H_i near the o-Hf$_{0.5}$Zr$_{0.5}$O$_{2}$(100)/a-SiO$_{2}$ interface, 4.1 Å into the orthorhombic Hf0.5Zr0.5O2 from interface 2, bonded to 1 O at charge +1, bonded to 1 Hf + 2 Zr at charge -1 by hybrid DFT (HSE06) (remark: one site in one model; shallow levels aren't counted; its depth differs with its charge) → preferred charge state with E$_{F}$ at the top of the valence band of orthorhombic Hf$_{0.5}$Zr$_{0.5}$O$_{2}$ 1 e, lowest-formation-energy charge state at the CBM of orthorhombic Hf$_{0.5}$Zr$_{0.5}$O$_{2}$ -1 e